Lu1 Na1 Se2 (space group #166) by HSE06 -> lowest zone-center optical phonon frequency (negative if imaginary) 108.4 1/cm
N1 Sc2 (space group #186), +3.6% biaxial strain in the (11-20) plane, other dimensions held by PET-MAD-S 1.6 (machine-learned potential) -> lowest zone-center optical phonon frequency (negative if imaginary) 52.56 1/cm
chalcopyrite ZnGeN₂ by r2SCAN -> density ρ 6.065 g/cm3, mean nearest-neighbor separation 1.908 Å, lattice parameter along the a axis 4.557 Å, unit-cell parameter c 8.755 Å, mean distance between the nitrogen site and the 4 closest atoms 1.951 Å
CdHgTe2 (space group P-4m2), 4 + 4 superlattice by r2SCAN -> lattice thermal conductivity at room temperature, averaged over x, y and z 1.109 W/m·K, lattice thermal conductivity perpendicular to the c axis at room temperature 1.135 W/m·K, κl,avg (300 K, no isotope scattering) 1.113 W/m·K